{"compound": "MoN", "space_group": "P6₃/mmc", "system": "neutral vacant nitrogen site, in the nitrogen-rich limit, using a cell of 32 atoms", "method": "DFT-LDA", "remark": "doubtful: it includes the strain energy of another functional's geometry", "formation energy E_f [eV]": 2.38}
{"compound": "TaRhNi₂", "space_group": "Amm2", "system": "neutral interstitial carbon, 32 atoms per supercell, pure elements as reference", "method": "MACE-MPA-0 (machine-learned potential)", "formation energy E_f [eV]": 0.90}
{"compound": "Sr₂LaInTe₄", "space_group": "P2/m", "system": "neutral vacant strontium site (site 1 of 2), 32 atoms per supercell, pure elements as reference", "method": "r2SCAN meta-GGA", "formation energy E_f [eV]": 4.22}
{"compound": "MgAg₆Al", "space_group": "P4/mmm", "system": "neutral silver-on-aluminum antisite defect, 32 atoms per supercell, pure elements as reference", "method": "GGA-PBEsol", "formation energy E_f [eV]": 0.38}